DFT results

low-density a-InGaZnO4 model with ρ = 5.53 g·cm⁻³, Ga atom (with a share of the trapped electrons; neighbours O at 1.96, 1.97 and 1.97 Å; nearest metal Zn at 2.66 Å; 1.22 Å from the defect) at an O vacancy (charge 0; the missing O was bonded to 2 Ga and 2 Zn; nearest metals Ga at 1.2 Å, Zn at 1.8 Å, Zn at 1.9 Å, Ga at 2.6 Å and Ga at 2.9 Å) by LAK ΔSCF on r2SCAN geometries (remark: not checked against measurements; a learned potential made the glass) → ΔBE(Ga 2p) relative to the Ga mean in the defect-free film 0.31 eV
zinc-blende Si0.5Ge0.5, tantalum replacing silicon, an ordered alloy, net spin 0 μB at charge +1 and 1 μB at charge 0, in a metastable form at charge +1 by DD-r2SCAN (remark: such values missed their lab check) → vertical luminescence energy for conduction-band electron capture, initial defect charge +1 0.98 eV, vertical optical transition energy for electron ionization at q = 0 1.04 eV, vertical emission energy for radiative hole capture at charge state 0 0.06 eV, vertical optical ionization energy, hole to the valence band, initial charge state +1 0.12 eV